DFT results

DFT-r2SCAN gives Pd5ZnAl2 (Pbam, no. 55) a field gradient Vzz (Zn) of -3.02 ×10²¹ V/m², a field gradient's asymmetry (Zn) of 0.91, a quadrupole coupling size (Zn) of 8.89 MHz, a highest NQR line (Zn) of 2.39 MHz, a field gradient Vzz (Al) of 0.83 ×10²¹ V/m² and a field gradient's asymmetry (Al) of 0.01.
DFT-r2SCAN predicts that Li2NiP2S6 (P312) has a field gradient Vzz (Ni) of 0.69 ×10²¹ V/m², a field gradient's asymmetry (Ni) of 0.00, a quadrupole coupling size (Ni) of 2.69 MHz, a highest NQR line (Ni) of 1.35 MHz, a field gradient Vzz (P) of -0.87 ×10²¹ V/m² and a field gradient's asymmetry (P) of 0.00.
DFT-r2SCAN predicts that BaAl4O7 (Pmn21, no. 31) has a field gradient Vzz (Ba) of 6.21 ×10²¹ V/m², a field gradient's asymmetry (Ba) of 0.55, a quadrupole coupling size (Ba) of 35.4 MHz and a highest NQR line (Ba) of 18.6 MHz.
DFT-r2SCAN predicts that La2Ni4SnAs3 (P-4m2, no. 115) has a field gradient Vzz (La) of -4.59 ×10²¹ V/m², a field gradient's asymmetry (La) of 0.91, a quadrupole coupling size (La) of 22.8 MHz, a highest NQR line (La) of 4.46 MHz, a field gradient Vzz (Sn) of -22.4 ×10²¹ V/m² and a field gradient's asymmetry (Sn) of 0.00.